First-principles data

Sc<sub>5</sub>Ir<sub>4</sub>Zn intermetallic [P4/mmm], Mössbauer signal from 193Ir nuclei | r2SCAN meta-GGA | mean IS (vs. metallic Ir): 1.21 mm/s
NaPuW<sub>2</sub>O<sub>8</sub> (sodium plutonium tungsten oxide) [I-4] | r2SCAN meta-GGA | B/G: 2.59 | longitudinal acoustic velocity: 3.81 km s⁻¹ | transverse speed of sound: 1.92 km s⁻¹ | v<sub>m</sub>: 2.15 km s⁻¹ | Debye characteristic temperature: 271 K | minimum lattice thermal conductivity: 0.76 W/(m·K)
C12H8Hg2I4N6 [P-1] | r2SCAN+rVV10 | heat of formation: 0.1 eV atom⁻¹
ScZrMoO6 [P42nm] | r2SCAN+U | heat of formation: -3.1 eV atom⁻¹
ZrPt<sub>5</sub>Al intermetallic [P4/mmm] | r2SCAN meta-GGA | zirconium electric field gradient (V<sub>zz</sub>): -2.39 ×10²¹ V/m² | asymmetry parameter of the electric field gradient at Zr: 0.00 | magnitude of e²qQ/h at the Zr site: 10.2 MHz | highest nuclear quadrupole resonance frequency of zirconium: 3.06 MHz | aluminum electric field gradient (V<sub>zz</sub>): 0.19 ×10²¹ V/m² | asymmetry parameter of the electric field gradient at Al: 0.00
Sr<sub>3</sub>Au<sub>2</sub>Sb<sub>2</sub> (strontium gold antimonide) [C2/m] | r2SCAN+rVV10 | reflectance dip wavelength: 620 nm | reflectance at the dip: 31 %
Li2PbMnBr6 [R3] | r2SCAN+U+rVV10 | total magnetic moment per atom: 0.0 μB/atom
VW<sub>2</sub>Se<sub>4</sub>S<sub>2</sub> [P3m1] | r2SCAN+rVV10 | total magnetic moment per atom: 0.1 μB/atom